Within r2SCAN meta-GGA, orthorhombic Sc₆Ir₅Sn [Immm, No. 71] is found to have a D(EF) of 0.40 per eV per atom.

monoclinic Ca₃Pt₂Zn₄ [C2/m, No. 12] was studied in r2SCAN meta-GGA, where its D(EF) equals 0.46 per eV per atom.

Within r2SCAN meta-GGA, Tm2Cr2C3 [C2/m] is found to have a D(EF) of 0.36 per eV per atom.

Within r2SCAN meta-GGA, tetragonal Li₂PdH₂ [I4/mmm, No. 139] is found to have a D(EF) of 0.068 per eV per atom.

tetragonal La₆FeNiIn₂ [I4mm, No. 107] was studied in r2SCAN meta-GGA, where its D(EF) equals 0.96 per eV per atom.

Within r2SCAN meta-GGA, Yb2ZnOsO6 [C2/m] is found to have a D(EF) of 0.97 per eV per atom.

orthorhombic Ag₃Au₂Zn₂ [Immm, No. 71] was studied in r2SCAN meta-GGA, where its D(EF) equals 0.31 per eV per atom.

Within r2SCAN meta-GGA, trigonal Ni₁₃ZnGe₈ [P3₁21, No. 152] is found to have a D(EF) of 0.46 per eV per atom.

Within r2SCAN meta-GGA, orthorhombic Zr₂Ir [Pnma, No. 62] is found to have a D(EF) of 0.77 per eV per atom.

Within r2SCAN meta-GGA, orthorhombic LuNi₅Sn [Pnma, No. 62] is found to have a D(EF) of 0.81 per eV per atom.

orthorhombic HfZrZn [Fmmm, No. 69] was studied in r2SCAN meta-GGA, where its D(EF) equals 0.77 per eV per atom.

Within r2SCAN meta-GGA, triclinic SrZnOsO₅ [P1̄, No. 2] is found to have a D(EF) of 0.26 per eV per atom.